| formula | space group | system | method | remark | defect formation energy [eV] |
|---|---|---|---|---|---|
| MnNiCl6 | P-31m | neutral Cl interstitial, 24-atom cell, from the pure elements | r²SCAN | doubtful: it includes the strain energy of another functional's geometry | 1.24 |